optB88-vdW//rev-vdW-DF2 gives the N/ZrSi₂(021) adatom layer (Si-terminated substrate, axes c < a < b) (slab area 0.92 × 10⁻¹⁴ cm² per cell) (remark: not checked against measurements; the surface itself rearranges; lies above a mixture of thinner and denser layers in rev-vdW-DF2) an E_form per adsorbate (mean, 6.6 nm⁻², N₂(g) reference) of -1.07 eV, an E_form per adsorbate (mean, 8.7 nm⁻², N₂(g) reference) of -1.03 eV, an E_form per adsorbate (mean, 10.9 nm⁻², N₂(g) reference) of -1.12 eV and an E_form per adsorbate (mean, 16.4 nm⁻², N₂(g) reference) of -1.11 eV.
RPBE//rev-vdW-DF2 predicts that the reaction Al(CH3)3F* + RuF4* → Al(CH3)2F* + Ru(CH3)F4* on Al-terminated RuAl(100) (remark: the barrier may be too low, as DFT didn't follow the whole path; only an estimate, as no saddle converged) has a transition-state energy relative to the separately adsorbed reactants of 1.12 eV.
PBEsol at r2SCAN's lattice predicts that a fluorine vacancy next to fluorine-site oxygen (V_{F}–O_{F}) in fluorite calcium fluoride (charge 0, C2v symmetry, local vibrational mode: the highest of 3) has a harmonic wavenumber ν̃ of 492 1/cm.
B2GP-PLYP-D3(BJ)//ωB97X-D3(BJ) gives the gas-phase ion-pair formation e⁻ + V(NMe2)3 → V(NMe2)2⁺ + NMe2⁻ + e⁻ (remark: not checked against measurements; spin-contaminated) a thermochemical threshold Eth(0 K) of 8.61 eV.
hybrid DFT (HSE06) gives interstitial aluminum (Alᵢ) in α-aluminum oxide (charge +2, spin 1/2, about C3 symmetry, nucleus: Al with 3 O at 1.77 Å and 1 Al at 2.25 Å, with the most spin) (remark: this charge is never the stable one; the isotropic part lacks core polarization) a ²⁷Al Fermi contact coupling A_iso of 1322 MHz and a ²⁷Al anisotropic hyperfine constant b (A∥ = a + 2b) of 48.1 MHz.
CCSD(T)//ωB97X-D3(BJ) predicts that the gas-phase dissociative electron attachment e⁻ + GaMe(OiPr) → Ga(OiPr) + CH3⁻ (remark: not checked against measurements) has a thermochemical threshold Eth(0 K) of 0.80 eV.
PBEsol ΔSCF on r2SCAN+rVV10 geometries gives a C atom (bonded to 3 H and N; one of 6 alike) of intact adsorbed In(NMe2)3 on pristine surface of amorphous InGaZnO₄ (adsorption density 0.86 nm⁻²) (remark: not checked against measurements; one small patch, and a learned potential made the glass) a core-level C 1s binding-energy shift (relative to C bonded to 3 H and N in gaseous In(NMe2)3) of 0.37 eV.
rev-vdW-DF2 predicts that Rh(cyclo[C(CH₂)CHCHCHCH]) on the Rh(111) surface has a sum of net atomic Bader charges over the adsorbate of -0.14 e, an adsorbate-induced work function change, one adsorbate per 1.01 nm² of -1.14 eV and a maximum harmonic vibrational wavenumber of the adsorbate of 3089 1/cm.
rev-vdW-DF2 on r2SCAN+rVV10 geometries predicts that one Pd atom on a substrate-free 1H-MoSe₂ single layer with an isolated Se vacancy in the upper atomic plane of Se (remark: not checked against measurements) has an Eb(top→bottom) through the sheet, referenced to the landing site of 4.66 eV and an Eb(bottom→top) through the sheet, referenced to the landing site of 2.53 eV.
transition-state theory on r2SCAN+rVV10 predicts that the reaction Si-O + HF → Si-F + H-O of one molecule with one Si-O bond in SiO₂ glass of ordinary density modelled by the bond-switching method (one scissile bond of 1.64 Å selected for a low-lying transition state, with 4 O around the target Si and 2 Si around the leaving O, whose other bond is at 129° to it) (remark: not checked against measurements; the glass is a bond-switching model; may be several orders of magnitude too high; the highest of 2 saddles; no tunnelling or back reaction) has a common logarithm of the rate constant in s⁻¹ at T = 25 °C, given a molecule neighboring the bond of -2.0 and a log10 of the reaction rate per bond in s⁻¹ at 25 °C, in equilibrium with the gas at 1 bar of -2.0.
DFT (r2SCAN) predicts that Tl at the Σ9 (221)[1-10] symmetric tilt grain boundary in fcc Au (substituting on the most compressed Au site, one solute atom per 0.77 nm²) (remark: this method missed its lab check) has a segregation energy from substitutional solution in bulk gold (negative when the solute is bound) of -0.05 eV.
LAK on r2SCAN geometries predicts that an In atom (bonded to 5 O at 2.03 to 2.24 Å) in a-In–Ga–Zn–O with cation ratio In:Ga:Zn = 10:1:1 (pristine structure from quench run 2) (remark: such values missed their lab check, which had only other elements; a learned potential made the glass) has a ¹¹⁵In C_Q of -249 MHz.